monoclinic B$_{6}$Mo$_{2}$Ta$_{3}$W (space group C2) by hybrid DFT (HSE06) -> average volume per atom 10.7 Å3/atom
tetragonal SiSrZn$_{3}$ (space group I4mm) by PET-MAD-S 1.6 (machine-learned potential) -> modulus of rigidity (Hill average) 41.41 GPa, E$_{VRH}$ 101.8 GPa, stiffness matrix element C11 117.5 GPa, stiffness matrix element C12 22.96 GPa, stiffness matrix element C13 45.98 GPa, stiffness matrix element C33 99.23 GPa